First-principles data

crystal; symmetry; system; method; remark; top optical phonon [cm-1]
LiScSTe; P3m1, No. 156; on the lattice of LiLuSTe; HISS; without LO-TO splitting; 358